First-principles data

Formula, Symmetry, Case, Theory, Remark, Work function [eV]
InSn2, -, "(001) film, about 7 Å thick, with Sb for the outermost Sn", HSE06, -, 4.57
V₄Ru₄Ir₅(100) slab, "I4/m, tetragonal", thickness t = 9.7 Å, HSE06, -, 4.56
TiTe, "P4/nmm, tetragonal", "two-dimensional structure, 1-layer", HSE06+D3(BJ), doubtful, 3.78
Hf₂TiNbN₄(112̄0) slab, "R3m, rhombohedral", thickness t = 4.7 Å, r2SCAN, -, 3.43
MgZrRh(001) slab, "Pnma, orthorhombic", thickness t = 4.1 Å, PBEsol, -, 2.95
CuBiO₃(100) slab, "Pnma, orthorhombic", thickness t = 6.6 Å, vdW-DF-cx, -, 5.63
Ni₃AuSn₆(112̄0) slab, "R3̄m, rhombohedral", thickness t = 4.3 Å, v2-sregTM, -, 4.44
Ca₃Zn₂Ga(110) slab, "P4/mmm, tetragonal", thickness t = 7.6 Å, PBEsol, -, 3.21
Y₃AlSe₂, -, "slab cut parallel to the (001) plane, about 13 Å thick, orientation given in the ordered crystal's axes, with lutetium in place of the outermost yttrium", PBEsol, -, 3.12
TiRu2Si, -, "(110) film, about 15 Å thick", WC, -, 4.21
NpSi(001) slab, "Cmcm, orthorhombic", thickness t = 6.8 Å, PBEsol, -, 4.20
Nb, -, "slab cut parallel to the (001) plane, ca. 14 Å thick", rMS-RPBEl, -, 4.42
CaIrCoSi₂(100) slab, "I4̄m2, tetragonal", thickness t = 7.9 Å, HSEsol, -, 4.23
Mn₂Co₃Ge(101̄0) slab, "P3̄m1, trigonal", thickness t = 10.4 Å, HSE06, doubtful, 4.43
CeSn(101̄0) slab, "P6₃/mmc, hexagonal", thickness t = 11.3 Å, HSE06, -, 2.46
Pt₄AgZn₅(101) slab, "P4/mmm, tetragonal", thickness t = 8.4 Å, LDA, -, 4.42
VTaC₂, -, "slab cut parallel to the (100) plane, ca. 13 Å thick", PBEsol, -, 3.98
In₅Al(010) slab, "Cmmm, orthorhombic", thickness t = 13.2 Å, BEEF-vdW, -, 4.31
MgScZrIr, F-43m, "(110) surface, 18.8 Å film", HSE06, "doubtful: the cells may differ in a second way, such as a distortion that only some of them made, so their differences needn't come from the stated change", 3.01
Nb₂Ru₃Al(101) slab, "P4/mmm, tetragonal", thickness t = 11.7 Å, r2SCAN, -, 3.54
PtCu₂(001) slab, "I4₁/amd, tetragonal", thickness t = 11.1 Å, r2SCAN, -, 5.26
Co3Pd, I4/mmm, "(100) surface, 5.4 Å film", PBEsol, -, 4.88
Ta₂RuNiSn₂(110) slab, "I4̄2d, tetragonal", thickness t = 8.6 Å, r2SCAN, -, 4.42
TaWS3Te, -, sheet, PBEsol, doubtful, 5.63